Computed values

## an O vacancy with added F near the interface of amorphous Al2O3 on amorphous InGaZn4O7, 0.1 Å into the amorphous Al2O3 from interface 1
r2SCAN results
remark: one site in one model; a nearby site is lower; a lower state of another sort isn't counted; a lower structure may be missing; not checked against measurements
F binding energy relative to interstitial F 3.7 Å into a-Al₂O₃, positive if bound, E_F at the VBM of a-InGaZn₄O₇: 2.23 eV
F binding energy relative to interstitial F 3.7 Å into a-Al₂O₃, positive if bound, E_F at midgap of a-InGaZn₄O₇: 2.23 eV
energy to release F to an interstitial site 3.7 Å into amorphous Al₂O₃, Fermi level at the CBM of amorphous InGaZn₄O₇: 2.23 eV